{"compound": "orthorhombic K2ZnH4", "space_group": "Pnma", "system": "valence-band holes", "method": "HSE06+SOC", "(PF/τ)_max (300 K) [×10¹⁰ W/(m K² s)]": 9.1, "(PF/τ)_max (600 K) [×10¹⁰ W/(m K² s)]": 15, "(PF/τ)_max (900 K) [×10¹⁰ W/(m K² s)]": 17}